NbO$_{8}$VY$_{2}$ in I-4, tetragonal; hybrid DFT (HSE06) (remark: doubtful: the cell and its end members may not have kept one structure); YNbO$_{4}$–YVO$_{4}$ mixing energy (I41/a endmembers as reference): 6.080 meV/atom